Simulation summary

RPA, on RPBE's structures run on half-Heusler MgNiSb(1 1 0), sites: 1 finished: RPA adsorption energy of N = 0.54 eV